{"formula": "Sc4AlN5", "sg": "C2/m", "xc": "PET-OMat-S (machine-learned potential)", "remark": "without LO-TO splitting", "ω_max(Γ) [1/cm]": 647}
{"formula": "MgZnCl4", "sg": "P2/m", "case": "sheet, 1 layer", "xc": "HSE06", "electron affinity χ [eV]": 2.8}